First-principles data

Task: estimate the DFT-r2SCAN result for Pd3Bi [Pmmn].
Answer: mass density 12.69 g/cm^3, mean distance to the closest neighbouring atom 2.856 Å, a-axis lattice constant 4.746 Å, lattice parameter b 5.792 Å, c-axis length 5.028 Å and Bi-site bond length averaged over the 12 nearest neighbours 2.908 Å

Task: estimate the DFT-r2SCAN result for AgCuPbSiTe₄ [I4̄, no. 82].
Answer: mass density 6.017 g/cm^3, mean distance to the closest neighbouring atom 2.657 Å, a-axis lattice constant 6.704 Å, c-axis length 11.26 Å and Pb-site bond length averaged over the 4 nearest neighbours 3.165 Å

Task: estimate the DFT-r2SCAN result for TiAg [Pm-3m].
Answer: mass density 7.416 g/cm^3, mean distance to the closest neighbouring atom 2.829 Å, a-axis lattice constant 3.267 Å and Ag-site bond length averaged over the 8 nearest neighbours 2.829 Å

Q: What does HSE06+D3 give for ordered Zr₀.₅Ti₀.₅F₂ [Pm, no. 6]?
A: The mass density is 4.664 g/cm^3, the mean distance to the closest neighbouring atom is 2.132 Å, the mean interatomic distance between titanium and its 6 nearest neighbouring atoms is 2.123 Å and the mean interatomic distance between zirconium and its 6 nearest neighbouring atoms is 2.190 Å.

Task: estimate the DFT-r2SCAN result for GaAl₅Sb₃As₃ [P3m1, no. 156].
Answer: mass density 4.216 g/cm^3, mean distance to the closest neighbouring atom 2.522 Å, a-axis lattice constant 4.178 Å, c-axis length 20.70 Å and Sb-site bond length averaged over the 4 nearest neighbours 2.625 Å

Q: What does DFT-HSE06 give for KLa₂FeO₆ (potassium lanthanum iron oxide) [R3̄, no. 148]?
A: The mass density is 5.442 g/cm^3, the mean distance to the closest neighbouring atom is 2.030 Å, the a-axis lattice constant is 6.048 Å, the c-axis length is 13.55 Å and the K-site bond length averaged over the 6 nearest neighbours is 2.562 Å.

Q: What does DFT-r2SCAN give for the Ti-Au-Ga compound TiAuGa [F4̄3m, no. 216] ((001) biaxial strain, ε = -2.4%)?
A: The mass density is 9.587 g/cm^3, the mean distance to the closest neighbouring atom is 2.608 Å, the minimum first-shell distance around Ga is 2.608 Å, the longest Ga bond length in the first coordination shell is 2.608 Å and the strain along the (001) plane normal is 3.281 %.

Q: What does DFT-r2SCAN give for MgMoRuIr [F-43m]?
A: The mass density is 11.67 g/cm^3, the mean distance to the closest neighbouring atom is 2.673 Å, the a-axis lattice constant is 6.174 Å and the Mo-site bond length averaged over the 8 nearest neighbours is 2.673 Å.

Task: estimate the DFT-HSE06 result for ordered LiCuSe₀.₅Te₀.₅ [P6̄m2, no. 187].
Answer: mass density 5.143 g/cm^3, mean distance to the closest neighbouring atom 2.633 Å, a-axis lattice constant 4.244 Å, c-axis length 7.193 Å and Li-site bond length averaged over the 12 nearest neighbours 3.040 Å

Q: What does r²SCAN+D3(BJ) give for ordered BaI₀.₅Br₁.₅ [P4̄m2, no. 115]?
A: The mass density is 4.421 g/cm^3, the mean distance to the closest neighbouring atom is 3.378 Å, the a-axis lattice constant is 5.541 Å, the c-axis length is 7.844 Å, the mean interatomic distance between iodine and its 4 nearest neighbouring atoms is 3.445 Å and the mean interatomic distance between bromine and its 4 nearest neighbouring atoms is 3.378 Å.

Q: What does DFT-HSE06 give for LaLuS₃ (lanthanum lutetium sulfide) [Pnma, no. 62]?
A: The mass density is 5.574 g/cm^3, the mean distance to the closest neighbouring atom is 2.689 Å, the a-axis lattice constant is 7.332 Å, the lattice parameter b is 9.900 Å, the c-axis length is 6.731 Å and the mean radius of the first coordination shell around the sulfur site is 2.751 Å.

Task: estimate the DFT-r2SCAN result for MnNi5 [Cmmm].
Answer: mass density 8.798 g/cm^3, mean distance to the closest neighbouring atom 2.465 Å, a-axis lattice constant 3.527 Å, lattice parameter b 10.57 Å, c-axis length 3.528 Å and Mn-site bond length averaged over the 12 nearest neighbours 2.505 Å

Q: What does DFT-r2SCAN give for Mg2STe [P3m1]?
A: The mass density is 3.106 g/cm^3, the mean distance to the closest neighbouring atom is 2.540 Å, the a-axis lattice constant is 4.291 Å, the c-axis length is 6.982 Å and the Mg-site bond length averaged over the 4 nearest neighbours is 2.633 Å.

Q: What does DFT-r2SCAN give for ordered AgFeTe₀.₅S₁.₅ [C2, no. 5] (remark: not the ground state; doubtful)?
A: The mass density is 5.717 g/cm^3, the mean distance to the closest neighbouring atom is 2.241 Å, the a-axis lattice constant is 11.20 Å, the lattice parameter b is 5.809 Å, the c-axis length is 5.526 Å and the lattice parameter β (conventional cell) is 117.0 deg.

Q: What does DFT-PBEsol give for Na2PtS2 [Immm]?
A: The mass density is 5.144 g/cm^3, the mean distance to the closest neighbouring atom is 2.594 Å, the a-axis lattice constant is 3.518 Å, the lattice parameter b is 6.608 Å, the c-axis length is 8.477 Å and the Na-site bond length averaged over the 17 nearest neighbours is 3.375 Å.

Task: estimate the DFT-r2SCAN result for the Sc-Hf-Zn-Ga compound ScHfZnGa [P4mm, no. 99].
Answer: mass density 8.245 g/cm^3, mean distance to the closest neighbouring atom 2.854 Å, a-axis lattice constant 3.286 Å, c-axis length 6.687 Å and Ga-site bond length averaged over the 12 nearest neighbours 3.012 Å

Q: What does DFT-r2SCAN give for MoWO₅ (molybdenum tungsten oxide) [Amm2, no. 38]?
A: The mass density is 6.511 g/cm^3, the mean distance to the closest neighbouring atom is 1.892 Å, the a-axis lattice constant is 3.780 Å, the lattice parameter b is 3.740 Å, the c-axis length is 12.98 Å and the Mo-site bond length averaged over the 6 nearest neighbours is 1.974 Å.

Q: What does DFT-HSE06 give for Cs2H2FBr3 [Fmm2]?
A: The mass density is 3.257 g/cm^3, the mean distance to the closest neighbouring atom is 2.058 Å, the a-axis lattice constant is 9.229 Å, the lattice parameter b is 10.69 Å, the c-axis length is 10.88 Å and the mean radius of the first coordination shell around the bromine site is 1.825 Å.

Q: What does DFT-r2SCAN give for HfNbTi2N2 [Pm]?
A: The mass density is 8.203 g/cm^3, the mean distance to the closest neighbouring atom is 2.118 Å, the a-axis lattice constant is 4.956 Å, the lattice parameter b is 3.082 Å, the c-axis length is 5.237 Å and the lattice parameter β (conventional cell) is 90.95 deg.

Q: What does r²SCAN+D3(BJ) give for AlAsSiS [P3m1, no. 156]?
A: The mass density is 3.001 g/cm^3, the mean distance to the closest neighbouring atom is 2.340 Å, the a-axis lattice constant is 3.633 Å, the c-axis length is 7.845 Å and the As-site bond length averaged over the 3 nearest neighbours is 2.367 Å.

Task: estimate the DFT-r2SCAN result for ordered Ba₀.₅Sr₀.₅O₄ [C2, no. 5].
Answer: mass density 4.430 g/cm^3, mean distance to the closest neighbouring atom 1.593 Å, a-axis lattice constant 4.942 Å, lattice parameter b 8.181 Å, c-axis length 6.550 Å and lattice parameter β (conventional cell) 92.35 deg

Task: estimate the DFT-r2SCAN result for YAgTiS4 [Imma].
Answer: mass density 4.003 g/cm^3, mean distance to the closest neighbouring atom 2.496 Å, a-axis lattice constant 7.317 Å, lattice parameter b 7.834 Å, c-axis length 10.79 Å and Ti-site bond length averaged over the 6 nearest neighbours 2.467 Å

Q: What does DFT-r2SCAN give for TaSi [I41/amd]?
A: The mass density is 11.33 g/cm^3, the mean distance to the closest neighbouring atom is 2.679 Å, the a-axis lattice constant is 3.788 Å, the c-axis length is 8.542 Å and the Si-site bond length averaged over the 12 nearest neighbours is 2.796 Å.

Q: What does DFT-r2SCAN give for LaHSe₂ [P2₁/m, no. 11]?
A: The mass density is 4.900 g/cm^3, the mean distance to the closest neighbouring atom is 2.230 Å, the a-axis lattice constant is 5.847 Å, the lattice parameter b is 4.625 Å, the c-axis length is 7.892 Å and the lattice parameter β (conventional cell) is 108.9 deg.

Task: estimate the r²SCAN+D3(BJ) result for Sn₂TiSe₆ (tin titanium selenide) [R3̄, no. 148].
Answer: mass density 5.580 g/cm^3, mean distance to the closest neighbouring atom 2.620 Å, a-axis lattice constant 6.533 Å, c-axis length 18.34 Å and Ti-site bond length averaged over the 6 nearest neighbours 2.597 Å

Task: estimate the DFT-r2SCAN result for ordered Ga₂Se₁.₅S₀.₅Te [Cm, no. 8].
Answer: mass density 4.701 g/cm^3, mean distance to the closest neighbouring atom 2.414 Å, a-axis lattice constant 12.77 Å, lattice parameter b 7.287 Å, c-axis length 7.298 Å and lattice parameter β (conventional cell) 123.3 deg

Q: What does DFT-r2SCAN give for the Hf-Ru-Rh-Ga compound HfRuRhGa [F4̄3m, no. 216] ((001) biaxial strain, ε = +4.5%)?
A: The mass density is 11.71 g/cm^3, the mean distance to the closest neighbouring atom is 2.754 Å, the minimum first-shell distance around Rh is 2.754 Å, the longest Rh bond length in the first coordination shell is 2.754 Å and the strain along the (001) plane normal is -3.047 %.

Task: estimate the DFT-r2SCAN result for TiVCo₂Sb₂ (titanium vanadium cobalt antimonide) [P4̄m2, no. 115].
Answer: mass density 7.703 g/cm^3, mean distance to the closest neighbouring atom 2.525 Å, a-axis lattice constant 4.119 Å, c-axis length 5.848 Å and Ti-site bond length averaged over the 4 nearest neighbours 2.526 Å

Q: What does DFT-r2SCAN give for Zr2CSb [P63/mmc]?
A: The mass density is 7.278 g/cm^3, the mean distance to the closest neighbouring atom is 2.510 Å, the a-axis lattice constant is 3.462 Å, the c-axis length is 13.90 Å and the Zr-site bond length averaged over the 3 nearest neighbours is 2.342 Å.

As measured, unstrained Si3N4 (γ, spinel, Fd-3m) has a density of 4.03 g/cm³.
Task: estimate the DFT-r2SCAN result for gamma-silicon nitride (+2.4% axial strain in the [001] direction).
Answer: mass density 3.985 g/cm^3, mean distance to the closest neighbouring atom 1.807 Å, minimum first-shell distance around Si 1.781 Å, longest Si bond length in the first coordination shell 1.914 Å and average lateral strain -0.592 %

Measurements on unstrained CdS (cubic, F-43m) find a density of 4.82 g/cm³.
Task: estimate the DFT-r2SCAN result for zinc-blende cadmium sulphide (+1% axial strain in the [001] direction).
Answer: mass density 4.706 g/cm^3, mean distance to the closest neighbouring atom 2.549 Å, minimum first-shell distance around Cd 2.549 Å, longest Cd bond length in the first coordination shell 2.549 Å and average lateral strain -0.431 %

Q: What does DFT-r2SCAN give for TiTaZnC (titanium tantalum zinc carbide) [R3m, no. 160]?
A: The mass density is 9.078 g/cm^3, the mean distance to the closest neighbouring atom is 2.307 Å, the a-axis lattice constant is 3.079 Å, the c-axis length is 20.47 Å and the Zn-site bond length averaged over the 13 nearest neighbours is 2.997 Å.